Formula & Space group & Theory & Computed VBM–CBM gap [eV] \\
\hline
ordered Sc$_{0.75}$In$_{0.25}$N & #139 & r2SCAN0 & 2.58 \\